First-principles data

Crystal & Space group & System & Functional & Remark & Result \\
\hline
rhombohedral Al$_3$As$_2$GaSb$_2$ & R3m & neutral antimony on the arsenic site (next to 4 Al), 32-atom cell & DFT (r2SCAN) & - & theoretical electronic gap between occupied and empty levels 0.185 eV; theoretical width of the largest electronic gap close to E$_F$ 0.212 eV \\
tetragonal NbAsO$_5$ (niobium oxide arsenate) & P4/n & substitutional zirconium on the niobium site, 1 in 4 & TASK & doubtful: the cell's symmetry or starting geometry may have kept it from a lower structure & theoretical electronic gap between occupied and empty levels 0.000 eV \\
tetragonal Ge$_3$Si$_2$ & I4$_1$/amd & neutral interstitial germanium, 30-atom cell & rMS-RPBEl & - & theoretical electronic gap between occupied and empty levels 0.000 eV \\
ZnP2O4H4 & Pmma & neutral P interstitial, 44-atom cell & HSE06+D3(BJ) & - & theoretical electronic gap between occupied and empty levels 2.582 eV; cell spin magnetic moment 1 μ_B; maximum local spin moment 0.398 μ_B \\
Ba3Ti2MnO9 & P-3m1 & neutral Li interstitial, 45-atom cell & hybrid DFT (HSE06) & - & theoretical electronic gap between occupied and empty levels 2.551 eV; cell spin magnetic moment 10 μ_B; maximum local spin moment 3.435 μ_B \\
monoclinic Ag$_2$HgS$_2$SnTe$_2$ & C2 & - & DFT (PBEsol) & - & theoretical electronic gap between occupied and empty levels 0.051 eV \\
monoclinic Al$_3$InN$_4$ & P2$_1$ & substitutional silicon on the nitrogen site (site 1 of 4), 1 in 16 & HISS & - & theoretical electronic gap between occupied and empty levels 1.550 eV; cell spin magnetic moment 1 μ_B; maximum local spin moment 0.295 μ_B \\
triclinic As$_4$HfPd$_4$TiZr & P1 & neutral interstitial zirconium, 33-atom cell & hybrid DFT (HSE06) & - & theoretical electronic gap between occupied and empty levels 0.000 eV \\